DFT results

With DFT-LDA, we obtain for B1 lithium bromide a total energy per atom referenced to the wurtzite (B4) structure of -30.72 meV/atom.